Calculated properties

The point defect Co_Si in silicon-I (charge 0, spin 1/2, about C3v symmetry, nucleus: Si with 4 Si at 2.34 to 2.36 Å, 3.91 Å from the atom with the most spin, mean of 3 alike) was studied in DD-PBE0 on HSE06 geometries (remark: not fully relaxed; may be spin-contaminated; the isotropic part lacks core polarization), where its isotropic ²⁹Si hyperfine coupling a equals -21.2 MHz and its axial ²⁹Si hyperfine coupling b (A∥ = a + 2b) equals -3.67 MHz.